DFT results

[EAM (force field)] AgNiTi4 (space group P4/mmm, #123): c44 = 61.99 GPa, isotropic Poisson ratio (VRH) = 0.352, longitudinal sound speed in the polycrystalline material = 5.026 km/s, vt (polycrystal) = 2.399 km/s, ΘD (elastic) = 314.6 K
[PET-MAD-S 1.6 (machine-learned potential)] ordered Cd0.25Zn0.5Hg0.25Te (space group I-4, #82): c44 = 24.35 GPa, isotropic Poisson ratio (VRH) = 0.318, longitudinal sound speed in the polycrystalline material = 3.259 km/s, vt (polycrystal) = 1.684 km/s, ΘD (elastic) = 177.3 K
[rigid-ion Morse (force field)] ZrNiO3 (space group R-3, #148): c44 = 54.33 GPa, isotropic Poisson ratio (VRH) = 0.323, longitudinal sound speed in the polycrystalline material = 6.661 km/s, vt (polycrystal) = 3.405 km/s, ΘD (elastic) = 499.5 K
[PET-OMat-S (machine-learned potential)] Ni5PdPtCo (space group P4/mmm, #123): c44 = 117.7 GPa, isotropic Poisson ratio (VRH) = 0.315, longitudinal sound speed in the polycrystalline material = 5.259 km/s, vt (polycrystal) = 2.732 km/s, ΘD (elastic) = 396.8 K
[EAM (force field)] NiPdCoFe3 (space group P3m1, #156): c44 = 52.31 GPa, isotropic Poisson ratio (VRH) = 0.348, longitudinal sound speed in the polycrystalline material = 5.248 km/s, vt (polycrystal) = 2.531 km/s, ΘD (elastic) = 369.7 K
[PET-OMat-S (machine-learned potential)] Ni2Rh5Re (space group I4/mmm, #139): c44 = 158.1 GPa, isotropic Poisson ratio (VRH) = 0.279, longitudinal sound speed in the polycrystalline material = 5.649 km/s, vt (polycrystal) = 3.127 km/s, ΘD (elastic) = 436.6 K
[PET-MAD-S 1.6 (machine-learned potential)] ordered ZnS0.25Se0.5Te0.25 (space group R3m, #160): c44 = 26.51 GPa, isotropic Poisson ratio (VRH) = 0.286, longitudinal sound speed in the polycrystalline material = 4.373 km/s, vt (polycrystal) = 2.395 km/s, ΘD (elastic) = 278.3 K
[rVV10] CdLi2Ge (space group Fm-3m, #225): c44 = 36.63 GPa, isotropic Poisson ratio (VRH) = 0.310
[MACE-MPA-0 (machine-learned potential)] ZnCdMgTe3 (space group P6_3mc, #186): c44 = 11.89 GPa, isotropic Poisson ratio (VRH) = 0.331, longitudinal sound speed in the polycrystalline material = 3.442 km/s, vt (polycrystal) = 1.729 km/s, ΘD (elastic) = 178.5 K
[PET-OMat-S (machine-learned potential)] Al4CuPt2 (space group I4/mmm, #139), with the lattice vectors of Co2CuAl4: c44 = 79.36 GPa, isotropic Poisson ratio (VRH) = 0.351, longitudinal sound speed in the polycrystalline material = 5.487 km/s, vt (polycrystal) = 2.630 km/s, ΘD (elastic) = 368.7 K
[PBEsol] AlNiMnNb (space group F-43m, #216): c44 = 103.1 GPa, isotropic Poisson ratio (VRH) = 0.358, longitudinal sound speed in the polycrystalline material = 6.243 km/s, vt (polycrystal) = 2.935 km/s, ΘD (elastic) = 418.5 K
[PET-OMat-S (machine-learned potential)] HfCr2AlC2 (space group P63/mmc): c44 = 120.5 GPa, isotropic Poisson ratio (VRH) = 0.209, longitudinal sound speed in the polycrystalline material = 6.227 km/s, vt (polycrystal) = 3.778 km/s, ΘD (elastic) = 543.7 K
[PET-OMAD-S (machine-learned potential)] In2Ga5PAs6 (space group R3m): c44 = 27.79 GPa, isotropic Poisson ratio (VRH) = 0.277, Vickers hardness predicted by an empirical model = 4.816 GPa, longitudinal sound speed in the polycrystalline material = 4.433 km/s, vt (polycrystal) = 2.463 km/s, ΘD (elastic) = 283.6 K
[MACE-MPA-0 (machine-learned potential)] Fe2PbCl6 (space group P-31m, #162): c44 = 14.79 GPa, isotropic Poisson ratio (VRH) = 0.333, longitudinal sound speed in the polycrystalline material = 3.742 km/s, vt (polycrystal) = 1.874 km/s, ΘD (elastic) = 213.3 K
[PET-OMAD-S (machine-learned potential)] In3Ga2BSb6 (space group P3m1): c44 = 19.73 GPa, isotropic Poisson ratio (VRH) = 0.304, Vickers hardness predicted by an empirical model = 3.243 GPa, longitudinal sound speed in the polycrystalline material = 3.652 km/s, vt (polycrystal) = 1.936 km/s, ΘD (elastic) = 208.3 K
[SevenNet-0 (machine-learned potential)] PtRhNi (space group P3m1): c44 = 33.98 GPa, isotropic Poisson ratio (VRH) = 0.384, longitudinal sound speed in the polycrystalline material = 4.677 km/s, vt (polycrystal) = 2.030 km/s, ΘD (elastic) = 284.8 K